Calculated properties

Formula & Symmetry & Case & observed & Method & Remark & Result \\
\hline
alpha-Hf$_{2}$O$_{9}$P$_{2}$ (1 0 -1) surface & - & - & - & r2SCAN+rVV10 & - & surface energy γ 0.71 J m-2 \\
Fe4AlGe & C2/m & - & - & r2SCAN+rVV10 & - & heat of formation -0.12 eV atom⁻¹ \\
Nb$_{2}$Ta$_{5}$ (0 0 1) surface & I4/mmm, #139 & - & - & r²SCAN & - & work function φ 3.62 eV \\
farringtonite-type MgCo$_{2}$P$_{2}$O$_{8}$ & - & - & - & r²SCAN & - & mass density 3.47 g/cm3; energy above the lowest-energy combination of other phases -13 meV/atom; cohesive energy (E$_{coh}$) 5.35 eV atom⁻¹ \\
TcSn$_{3}$Hf$_{12}$O$_{32}$ & C2, #5 & - & - & PBE0 & the magnetic order is undecided & magnetization M 0.06 μB per atom \\
chalcopyrite SnMgP$_{2}$ & - & - & - & the study of doping limits (r2SCAN, against HSE06's band edges) & - & n-type Fermi-level pinning position below the conduction band edge 0.18 eV; p-type doping limit relative to the valence band maximum 0.65 eV; doping limit (lesser of n-type and p-type) 0.18 eV \\
Sc$_{10}$Ge$_{3}$Te$_{3}$ & P-62m, #189 & - & - & r²SCAN & - & max. atomic moment 0.38 μ_B; magnetization 0.11 T; magnitude of the spin polarization at the Fermi level 11 %; E(lowest non-FM order) − E(FM) 7 meV per magnetic atom \\
AlTiZr & P6$_{3}$/mmc, #194 & - & - & r²SCAN & - & calculated electronic band gap 0.00 eV \\
palmierite-type Sr$_{3}$P$_{2}$O$_{8}$ & - & - & density 4.53 g/cm³ (trigonal) & r2SCAN+rVV10 & - & mass density 4.59 g/cm3; energy above the lowest-energy combination of other phases -63 meV/atom; cohesive energy (E$_{coh}$) 5.96 eV atom⁻¹ \\
Ca4ReN4 & P-1 & (221) surface & - & r²SCAN & - & ionization potential 2.67 eV \\
CrMn$_{2}$SbO$_{6}$ & R3, #146 & start: HSE06 & - & spin-polarised G0W0 from HSE06 & - & HSE06+G0W0 offset of the lowest empty d level above the conduction band minimum 1.44 eV \\
GaZnZr$_{6}$ & Pm-3, #200 & - & - & r²SCAN & - & B$_{0}$ 103 GPa \\
Zr$_{4}$HfO (3 0 1) surface & C2/c, #15 & - & - & r²SCAN & - & work function φ 3.12 eV \\
IrIn3 & Pnma & neutral In vacancy & - & r²SCAN & - & change in net spin moment caused by a single vacancy 0.00 μ_B \\
Hf$_{5}$Al$_{2}$N$_{3}$ (01-15) surface & R-3m, #166 & - & - & r²SCAN & - & surface energy γ 1.83 J m-2 \\
GaCdAgTe$_{3}$ & C222$_{1}$, #20 & - & - & r2SCAN+rVV10 & - & mass density 5.90 g/cm3; energy above the lowest-energy combination of other phases 8 meV/atom; cohesive energy (E$_{coh}$) 2.87 eV atom⁻¹ \\